Computed values

At the optB88-vdW//rev-vdW-DF2 level, the reaction Al(CH3)3* → Al(CH3)2* + CH3* on Al/Sc-terminated Al3Sc(111) precovered with 10.3 Sc per nm² (1.16 nm² cell) (remark: the same calculation in rev-vdW-DF2 missed its lab check on clean surfaces' barriers; the barrier may be too high, as the path starts above the reactants' lowest state) shows a reverse activation energy relative to the separately adsorbed products of 0.67 eV.
At the optB88-vdW//rev-vdW-DF2 level, the reaction Pt(CH3)(cod)* → Pt(CH3)* + cod* on Pt(111) (cod: 1,5-cyclooctadiene) (remark: this method puts whole depositions too far uphill) shows a reaction energy for separately adsorbed reactants and products of 0.15 eV.
According to RPBE ΔSCF on r²SCAN+rVV10 geometries, a surface Cu atom (bonded to 9 Cu, and to C of the adsorbate; 0.2 Å above the adsorbate-free surface's top heavy atom; one of 2 alike) beside the adsorbed product of the step W(CO)6 → W(CO)5* + CO* on clean Cu(111) surface (adsorbate coverage of 1.14 per nm²) (remark: its lab check passed, but had no case like this; the product may have lower forms) has a binding energy of the Cu 2p3/2 photoemission line (zero at the Fermi level, calibrated using one measured line) of 932.65 eV and a ΔEB(Cu 2p3/2) relative to the substrate line of -0.16 eV.
According to LAK on r²SCAN geometries, an O atom (bonded to 2 Ga and 1 Zn at 1.83 to 1.96 Å) (the higher in coupling of 2 such) in amorphous Ga-Zn oxide (Ga:Zn = 2:1) (defect-free, quenched sample 8) (remark: such values missed their lab check; a learned potential made the glass) has an electric quadrupole coupling constant C_Q of the O-17 nucleus of 5.14 MHz.
At the r²SCAN ΔSCF level, Se_As–Be_Ga in zinc-blende gallium monoarsenide (space group F-43m) (charge 0, atom: Se with 1 Be at 2.39 Å and 3 Ga at 2.55 Å, part of the defect) (remark: such values missed their lab check, which had only other elements; one k-point can split like atoms by about 0.3 eV) shows a Se 3d BE shift referenced to the selenium-on-arsenic defect with charge +1 of -0.32 eV, an initial-state term of ΔEB(Se 3d) (reference: Se on the As site, defect charge +1) of -0.37 eV and a final-state component of the Se 3d CLS (vs. Se_As with q = +1) of 0.05 eV.
At the ωB97X-D3(BJ) level, the gas-phase protonolysis TS for SiF4 + CH3CH(CH3)OH → SiF3OCH(CH3)2 + HF (on the singlet potential energy surface) shows an abs(ν_imag) of 790 cm^-1 and a sum of Hirshfeld atomic charges Σq over the fragment from reactant 1 of -0.24 e.
According to r²SCAN+rVV10, a free-standing (100) film of 8 cation layers cut from tetragonal (P42/nmc) Hf0.5Zr0.5O2 (indexed on a 3.6 × 3.6 × 5.2 Å cell, Hf and Zr in alternate planes, with 1 HCl taken up on each face per 37 Å² cell) (remark: not checked against measurements; the bare film is only metastable) has a binding energy per adsorbed HCl relative to the pristine film (negative for favorable binding) of -2.792 eV.
According to HSEsol, H_i–In_Hf in monoclinic hafnium(IV) oxide (most stable configuration of each charge state) (remark: not checked against measurements) has a ΔV_rel (q = +1, EF = EV) of 3.8 Å3 and a defect relaxation volume in charge state +1 at EF = E_CBM of 5.6 Å3.